Computed values

compound	space group	theory	result
Ca2 Rh4 Sb1 Sn3	P-4m2	r²SCAN	states at Fermi level with spin-orbit coupling 0.46 per eV per atom
Ge1 In1 Mg4 Pt2	P-6m2	r²SCAN	permittivity at 633 nm (ε1) -4.3; permittivity at 633 nm (ε2) 21